Simulation summary

formula, space group, system, method, remark, result
LiAuC2, P-6m2, -, r2SCAN, -, theoretical band gap Eg 1.64 eV
monoclinic ScIn₆GaN₈, C2/m, "neutral V_N defect (site 2 of 4), 32-atom cell, μi = μi(pure element)", optB88-vdW, doubtful: it includes the strain energy of another functional's geometry, defect formation energy 1.65 eV
orthorhombic CrCo, Pmma, "(001) slab, 8.6-Å-thick slab", r2SCAN, -, E_vac − EF 4.26 eV
ZnGeO3, Pnma, "Mg substituting for Ge, 1 in 8", PBEsol, -, substitution energy E_sub 1.30 eV
VCo4Al5, P4/mmm, "(101) surface, 11.0 Å film", PBEsol+DMFT, -, largest paramagnetic-state d-shell local moment at long times 1.065 Bohr magnetons; largest instantaneous d-shell magnetic moment 2.068 Bohr magnetons; mass enhancement m*/m 2.358
tetragonal Tl₂SeBr₆, I4/m, "neutral V_Tl defect, 36-atom cell, μi = μi(pure element)", PET-OMat-S (machine-learned potential), -, defect formation energy 1.99 eV
SrPtZn, P-62m, -, r2SCAN, -, a-axis length 7.333 Å; lattice parameter c 4.228 Å; mass per unit volume 8.809 g/cm³; ⟨dNN⟩ 2.864 Å; minimum atomic pair distance r_min 2.709 Å
ScPdNi4, F-43m, -, HISS, -, density of electronic states g(E) within roughly 0.4 eV on either side of the Fermi level 0.602 states/eV per atom
Ni₅AsTe₂, -, "Bi_As defect in a sheet, on 1 of 4 sublattice sites", r2SCAN, "doubtful: the cells may differ in a second way, such as a distortion that only some of them made, so their differences needn't come from the stated change", a-axis length 3.949 Å; thickness d from the bottommost to the topmost atom 6.006 Å; average distance from the dopant site to its 12 nearest neighbors 2.742 Å
B2 VTc, -, "(110) slab, 8.5-Å-thick slab", HSE12s, -, theoretical band gap Eg 0.00 eV
Co3PdN, Pm-3m, "neutral Co-on-Pd antisite, 35-atom cell, from the pure elements", PBEsol, -, defect formation energy 0.23 eV
monoclinic Ca₃Au₂Zn₉, C2/m, -, HSE06, -, density of electronic states g(E) within roughly 0.4 eV on either side of the Fermi level 0.326 states/eV per atom
tetragonal CaCoMnGe₂, I-4m2, -, PET-OMat-S (machine-learned potential), -, bulk modulus B0 86 GPa
monoclinic KLaTi₂O₆, C2/m, "neutral V_O defect (4-fold site), 30-atom cell, μi = μi(pure element)", HSE06, -, defect formation energy 5.94 eV
monoclinic NiSn₆Bi, C2/m, "(110) slab, 3.4-Å-thick slab", HISS, doubtful, E_vac − EF 4.60 eV
Pt5ZnAs, P4/mmm, "neutral B interstitial, 28-atom cell", rMS-RPBEl, -, density of electronic states g(E) within roughly 0.4 eV on either side of the Fermi level 0.277 states/eV per atom
trigonal MgZn₃Te₄, P3m1, "(11-20) slab, 10.8-Å-thick slab", LDA, -, VBM depth below vacuum 5.60 eV
scheelite yttrium niobate, -, "Bi_Nb defect, x_Bi = 25%", HSE06, "doubtful: the cells may differ in a second way, such as a distortion that only some of them made, so their differences needn't come from the stated change", lattice parameter c 11.02 Å; average distance from the dopant site to its 4 nearest neighbors 1.999 Å; atomic volume change ΔΩ/Ω0 1.192 %
monoclinic AsOF, Cc, "Ni_As defect, on 1 of 12 sublattice sites", rVV10, -, total spin moment ms of the cell 3 Bohr magnetons; maximum atom-resolved spin moment 1.849 Bohr magnetons
monoclinic AgGa₂Al₅, C2/m, "neutral V_Ga defect, 32-atom cell, μi = μi(pure element)", PBEsol, -, defect formation energy 0.65 eV
rhombohedral HfZrIrW₃, R3m, -, MACE-MPA-0 (machine-learned potential), doubtful: the cell and its end members may not have kept one structure, mixing energy relative to HfZrW₄ and HfZrIr₄ in the F-43m structure -39.36 meV per atom
trigonal InGaTe₂, P3m1, -, rev-vdW-DF2, -, volume per atom 33.4 A^3/atom
Ta2NbCN2, P3m1, -, OFR2, -, density of electronic states g(E) within roughly 0.2 eV on either side of the Fermi level 0.420 states/eV per atom
Ti8N4O, P-4m2, "C substituting for N (site 2 of 3), 1 in 8", PBEsol, -, density of electronic states g(E) within roughly 0.4 eV on either side of the Fermi level 0.579 states/eV per atom